Computed values

Task: estimate the HISS result for a dangling bond of Ge3≡Ge• type near the Ge(001)/SiO2 interface (1.1 Å into the Ge from interface 2, total charge 0, reaction: Ge• + H2O → Ge-OH + H) (remark: one path at one site in one model; the released atom ends up bonded, not free; not checked against measurements).
Answer: relative energy of the initial state (zero: separated neutral dangling bond and H2O gas molecule) -0.31 eV and ΔE_FS vs. DB⁰ + H2O(g) 0.82 eV

Task: estimate the HISS result for a dangling bond of C3≡Si• type near the SiO2 interface with both polar faces of 4H-SiC (model 3) (0.6 Å into the 4H-SiC from interface 1, the Si face, (0001), of 4H-SiC against SiO2, total charge 0, reaction: Si• + H2O → Si-OH + H) (remark: one path at one site in one model; the released atom ends up bonded, not free; not checked against measurements).
Answer: relative energy of the initial state (zero: separated neutral dangling bond and H2O gas molecule) -0.08 eV and ΔE_FS vs. DB⁰ + H2O(g) -2.68 eV